DFT results

* InSbSe, Pb substituting for Sb (site 2 of 2) in a sheet, 1 in 12: HSE (remark: doubtful: it includes the strain energy of another functional's geometry) substitution energy 1.1 eV
* intermetallic MgSc3In2 (P4/mmm), (110) facet, 10.0 Å film: LDA density of states within about 0.2 eV of the Fermi level 1.161 states/eV per atom
* LaScAl2 (P4/mmm), Zn substituting for Al, 12.5% Zn: HSE density of states within about 0.4 eV of the Fermi level 0.425 states/eV per atom
* cesium gold oxide CsAuO (I4/mmm): HSE calculated band gap 2.5 eV